First-principles data

Q: What does DD-PBE0 on HSE06 geometries give for Zn on Si's site next to interstitial Ni in diamond cubic Si [Fd-3m] (charge 0, spin 1, about C3v symmetry, nucleus: Si with 4 Si at 2.36 Å, 5.99 Å from the atom with the most spin, mean of 6 alike) (remark: the ground state is unsure)?
A: The ∫(ρ↑ − ρ↓) dV over the atom's Voronoi cell is 0.023 electrons.

Task: estimate the r2SCAN meta-GGA result for Ca on Ga's site with added H near the interface of Al2O3 on GaN(0001) (3.3 Å from the Al₂O₃/Ga-face GaN(0001) interface (interface 1), on the GaN side) (remark: one site in one model; its depth differs with its charge; this method missed its lab check).
Answer: d(N-H), q = 0 1.030 Å, nitrogen–hydrogen harmonic stretching wavenumber, charge state 0 3213 cm⁻¹, N-H stretch wavenumber with anharmonic correction, charge 0 3010 cm⁻¹, harmonic N–D stretching frequency, charge state 0 2347 cm⁻¹ and anharmonic stretch wavenumber of the N-D bond, charge 0 2239 cm⁻¹

Task: estimate the DD-RSH-CAM result for Cu replacing Nb (Cu_Nb) in trigonal lithium metaniobate.
Answer: nearest-neighbour Cu–O distance, charge state +4 1.85 Å, copper displacement from the lattice site in the +4 charge state 0.78 Å, nearest-neighbour Cu–O distance, charge state +3 1.86 Å, copper displacement from the lattice site in the +3 charge state 0.74 Å, nearest-neighbour Cu–O distance, charge state +1 1.94 Å and copper displacement from the lattice site in the +1 charge state 0.56 Å

Q: What does r2SCAN meta-GGA give for Br replacing P (Br_P) in zinc-blende aluminum monophosphide [No. 216]?
A: The no. of unpaired e⁻ (charge +2) is 0.0, the no. of unpaired e⁻ (charge +1) is 1, the no. of unpaired e⁻ (charge 0) is 0.0 and the local magnetic moment on the Br atom in charge state +1, within its PAW sphere is 0.01 μB.

Q: What does ωB97M-V/SMD//B3LYP-D4 with no outer waters give for [Ba(H₂SiO₄)(H₂O)₈] dissolved in water (distorted capped square antiprismatic, singlet, ligand bound by 1 O, protonated at O ×2; ligand, in any protonation state: silicate)?
A: The energy of the highest occupied molecular orbital is -9.367 eV, the LUMO level (possibly a diffuse orbital) is 0.320 eV, the gas-to-solution transfer energy (continuum solvent model) is -323.1 kJ mol⁻¹ and the μ is 28.28 D.

Q: What does PBEsol on rescaled r2SCAN geometries give for cleavage through a sheet of Se on Ru sites in the (0001) plane of Ru [P63/mmc] (3.95 Se per nm² or 1 per 4 primitive cells of the plane, neutral cell, cut between atomic planes 2.13 Å apart) (remark: not checked against measurements)?
A: The relaxed work of separation W_sep (both surfaces combined) is 4.42 J/m².

Q: What does RPBE//rev-vdW-DF2 give for SiH3Cl adsorbed on Si-terminated MnP-type RhSi(011) (axes b < a < c) precovered with 4.4 CH2CHCH2 per nm² (1.58 nm² of surface per periodic cell) (remark: the same calculation in rev-vdW-DF2 missed its lab check on clean surfaces; an adsorbed state may be short-lived)?
A: The adsorption energy (negative values indicate binding) is 0.12 eV.

Q: What does r2SCAN+rVV10 on rescaled r2SCAN geometries give for an interstitial O atom (Oᵢ) in tantalum nitride (Ta₅N₆) [No. 193] (other low-energy O position, 4 Ta + 6 N coordination, distance to nearest ideal Ta site 1.79 Å) (remark: not checked against measurements; the real crystal is probably full of vacancies, unlike this ideal one)?
A: The energy above the r2SCAN ground-state configuration (O coordinated by 3 Ta and 4 N, ZPE not included) is 0.04 eV.

Q: What does r2SCAN meta-GGA give for an added nitrogen atom in amorphous Ir₄₅Ta₅₅ (in one cell, at the highest saddle of the easiest endless path, with nearby atoms Ta 2.02, Ta 2.07, Ir 2.19, Ir 2.20, Ta 2.58 Å away) (remark: a learned potential made the glass)?
A: The ω_im of N in the fixed host, lowest of three modes is 238 cm⁻¹, the N vibrational frequency (host atoms fixed, middle of three modes) is 392 cm⁻¹ and the wavenumber of the highest of three localised nitrogen modes in a rigid host is 614 cm⁻¹.

Task: estimate the r2SCAN meta-GGA result for an O atom (bonded to 1 In and 3 Zn; 3.17 Å from the defect) at an O vacancy holding one H (charge -1; as H on metal; the missing O was bonded to 1 In and 2 Zn; nearest metals Zn at 1.6 Å, Zn at 1.8 Å, In at 1.8 Å, Zn at 2.8 Å and In at 2.9 Å) in amorphous 1:1:4 indium-gallium-zinc oxide (remark: not checked against measurements; a learned potential made the glass; metals trap two of the electrons, and in HSE06 such forms are almost never as stable as charge +1; without the cell's charged background, about 0.2 eV higher per unit of positive charge; with the core hole its sign may differ).
Answer: O 1s binding energy shift in the initial-state approximation, relative to the O mean in the pristine film 0.16 eV and initial-state O 1s core-level binding energy shift relative to the same atom in the defect-free structure -0.08 eV

Q: What does r2SCAN ΔSCF on r2SCAN+rVV10 geometries give for a surface Si atom (bonded to Si and 2 Ge, and to O of the adsorbate; 0.5 Å below the adsorbate-free surface's top heavy atom) beside intact adsorbed O3 on uncovered (100) face of Si₀.₅Ge₀.₅, reconstructed into asymmetric dimers with primitive (2×2) periodicity (adsorbed at an areal density of 0.82/nm²) (remark: one random arrangement of the alloy; at best metastable, as a reacted form is lower)?
A: The Si 2p3/2 BE (vs. E_vac of the adsorbate-free surface, one-point calibration to experiment) is 104.60 eV, the Si 2p3/2 core-level shift with respect to the substrate line is 0.39 eV, the initial-state contribution to the Si 2p3/2 core-level shift relative to the substrate peak is 0.11 eV and the core-hole screening contribution to the Si 2p3/2 BE shift relative to the substrate signal is 0.28 eV.

Task: estimate the harmonic transition-state theory on rev-vdW-DF2 result for BI_ads → B_ads + I_ads on the (111) surface of molybdenum (remark: this method missed its lab check on barriers; no saddle, as the path falls straight to the products; a reactant or product has no intact minimum).
Answer: log10 of the reverse rate coefficient in s⁻¹ per surface site at 300 °C, for unit coverages of the reacting species -37.0